Simulation summary

According to r2SCAN+rVV10, a perovskite SrTiO₃/BaTiO₃ (001) superlattice (period of 1 + 3 cation planes, relaxed to zero stress) (remark: not checked against measurements) has a relative energy ΔE referenced to 0.25 perovskite SrTiO₃ and 0.75 perovskite BaTiO₃ of 11.0 meV per formula unit.